Crystal	Space group	System	Method	Remark	Result
Cu$_{10}$Mn$_{2}$Sb$_{4}$S$_{13}$	I-42m	-	r2SCAN	has imaginary modes; without LO-TO splitting	top zone-centre optical mode 374 1/cm
potassium iodoplatinate	P4/mnc	-	r2SCAN+rVV10	has imaginary modes	maximum phonon frequency 181 1/cm; ω$_{LO}$,max at Γ 181 1/cm
double perovskite LiLa$_{2}$NbO$_{6}$	-	n-type conduction	HSE06+SOC	-	thermoelectric power at 300 K and a carrier density of 1e+18 cm⁻³ -653 uV/K; thermoelectric power at 300 K and a carrier density of 1e+19 cm⁻³ -455 uV/K; thermoelectric power at 300 K and a carrier density of 1e+20 cm⁻³ -263 uV/K; thermoelectric power at 300 K and a carrier density of 1e+21 cm⁻³ -102 uV/K
potassium metatitanate	Cmcm	-	r2SCAN	without LO-TO splitting	top zone-centre optical mode 818 1/cm